Calculated properties

## bixbyite In2O3 (space group Ia-3), Sc on In's site, C2-symmetric In site, neutral
GGA-PBEsol results
on-site IFC of Sc (softest axis): 12.3 eV/Å²
middle eigenvalue of the on-site force-constant matrix of Sc: 14.3 eV/Å²
on-site force constant of Sc along the stiffest direction: 14.9 eV/Å²

## 3C-SiC, scandium at the carbon position (ScC), q = +1, off-site relaxation to a geometry resembling Sc_i + neighboring vacancy
r2SCAN meta-GGA results
on-site IFC of Sc (softest axis): 23.8 eV/Å²
middle eigenvalue of the on-site force-constant matrix of Sc: 31.8 eV/Å²
on-site force constant of Sc along the stiffest direction: 31.8 eV/Å²